{"formula": "MgB₉N", "sg": "R-3m, #166", "xc": "an optimally tuned hybrid (PBE-based)", "calculated Eg^dir − Eg (optimally tuned hybrid) [eV]": 0.06, "tuned short-range exact-exchange mixing parameter [%]": 22.9, "WF spread Ω for the orbital used to tune the hybrid [Å²]": 2.94}
{"formula": "CdC2O2N2H6I2", "sg": "P-1", "case": "scheme: MBD-FI, parts: chains", "xc": "HSE06+MBD-FI (on r2SCAN+rVV10's structures)", "interchain binding energy (HSE06+MBD-FI) [meV/Å]": 293}
{"formula": "Tl2ZnSnSe4", "sg": "I-42m", "xc": "DFT-HSE06", "net magnetic moment μ [Bohr magnetons per atom]": 0.00}
{"formula": "Bi₅In₄Ba₅", "sg": "P4nc, #104", "case": "(103) face", "xc": "r2SCAN+rVV10", "surface energy σ [J/m2]": 0.60}
{"formula": "orthorhombic Ti₂La₂O₇", "sg": "Cmc2₁, #36", "xc": "DFT-HSE06", "calculated smallest valence-to-conduction band separation at the same k-point [eV]": 4.61, "calculated band gap with SOC [eV]": 4.43, "observed": "Ti2La2O7 (P21): optical gap = 4.0 eV; Ti2La2O7 (monoclinic perovskite, P21): band gap = 3.8 eV"}
{"formula": "bismuthinite (Bi2S3)", "sg": "Pnma", "case": "(100) surface", "xc": "band alignment in G0W0 (on r2SCAN's bands)", "G0W0 ionization potential of the most stable surface [eV]": 6.35, "electron affinity χ at the G_0W_0 level [eV]": 4.38}
{"formula": "Ru₂Y₂Si", "sg": "Immm, #71", "xc": "DFT-r2SCAN", "heat of formation [eV atom⁻¹]": -0.60}
{"formula": "rock-salt TiC", "xc": "RPA on RPBE's orbitals, for r2SCAN's lowest face", "surface energy γ (RPA) [J/m2]": 2.05}
{"formula": "HfEr₃N₄", "sg": "Cmmm, #65", "case": "neutral vacancy on the nitrogen sublattice (VN), nitrogen-rich environment", "xc": "DFT-r2SCAN", "E_f [eV]": 4.57}
{"formula": "Zr6MnBi2", "sg": "P-62m", "case": "(21-30) surface", "xc": "DFT-r2SCAN", "surface energy σ [J/m2]": 1.32}
{"formula": "Ni₃Fe₃P₂", "sg": "C2, #5", "xc": "DFT-r2SCAN", "shear modulus μ [GPa]": 75, "elastic modulus [GPa]": 197}
{"formula": "GaAcO₃", "sg": "Pm-3m, #221", "xc": "DFT-HSE06", "n-type Fermi surface complexity factor Nv*K* from HSE06": 1, "HSE06 conduction-band effective mass in the light-mass direction [mₑ]": 0.28, "largest principal electron effective mass (HSE06) [mₑ]": 0.28, "smallest HSE06 direct gap between the first and second conduction bands near the band edge [eV]": 0.40, "assured Fermi surface complexity factor for electrons from HSE06": 1, "assured electron density-of-states effective mass (HSE06) [mₑ]": 0.28}
{"formula": "NASICON-type AgZr₂P₃O₁₂", "xc": "r2SCAN+rVV10", "density ρ [g/cm3]": 3.71, "E_hull (compound itself excluded from the hull) [meV atom⁻¹]": -16, "cohesive energy of the solid [eV atom⁻¹]": 6.10}
{"formula": "Chevrel phase Mo₆ErS₈", "case": "(11-20) face", "xc": "RPBE", "RPBE Ead(CO) [eV]": -1.00}
{"formula": "SnGa₂₆N₂₇", "sg": "Fm-3m, #225", "case": "(100) face", "xc": "DFT-r2SCAN", "surface energy σ [J/m2]": 0.58}
{"formula": "Cd₇Cu₁₆CaSi₈S₃₂", "sg": "Cm, #8", "xc": "DFT-HSE06", "net magnetic moment μ [Bohr magnetons per atom]": 0.00}
{"formula": "WZr₁₅O₃₂", "sg": "I-42m, #121", "case": "(001) face", "xc": "DFT-r2SCAN", "remark": "may be polar", "surface energy σ [J/m2]": 1.44}
{"formula": "SnTi₂CaO₆", "sg": "Pmc2₁, #26", "xc": "DFT-HSE06", "net magnetic moment μ [Bohr magnetons per atom]": 0.00}
{"formula": "C54 TiGe₂", "sg": "Fddd, #70", "xc": "DFT (LDA)", "heat of formation [eV atom⁻¹]": -0.52}
{"formula": "VAl10", "sg": "Fd-3m", "xc": "DFT-r2SCAN", "V/N [Å3/atom]": 16.8}
{"formula": "Zn₆V", "sg": "Fm-3m, #225", "case": "(111) face", "xc": "r2SCAN+rVV10", "surface energy σ [J/m2]": 1.26}
{"formula": "BaCaAlF7", "sg": "P2/c", "xc": "DFT-r2SCAN", "heat of formation [eV atom⁻¹]": -4.13}
{"formula": "MgKAs", "sg": "P4/nmm, #129", "xc": "G0W0 with spin-orbit coupling", "calculated bandgap energy [eV]": 2.34}
{"formula": "BiAsO₄", "sg": "P2₁/c, #14", "xc": "DFT-r2SCAN", "net magnetic moment μ [Bohr magnetons per atom]": 0.00}